Simulation summary

Q: What does DFT-PBEsol give for a (1 1 0)-oriented intermetallic AuAlGa surface (F-43m) (t_film = 4.3 Å)?
A: The surface energy per unit area is 1.05 J/m^2.

Task: estimate the PET-OMat-S (machine-learned potential) result for a (11-20)-oriented intermetallic AlCu surface (P-6m2) (t_film = 6.9 Å).
Answer: surface energy per unit area 1.17 J/m^2